Ru(C<sub>6</sub>H<sub>6</sub>)(chd)/purge/N<sub>2</sub>H<sub>4</sub>/purge cycle for thermal Ru ALD on Ru(10-11), doses: 10 Pa for 2 s then 100 Pa for 10 s, with 5 s purges, chd: 1,3-cyclohexadiene
functional: a mean-field microkinetic model on optB88-vdW//rev-vdW-DF2 (worse than guessing on published processes)
remark: this model missed its lab check; the model has no sink for the precursor's carbon, so any that stays limits growth; self-limited growth, with solid C favoured
net growth per cycle (GPC) of Ru at 300 °C: 0.43 atoms/nm²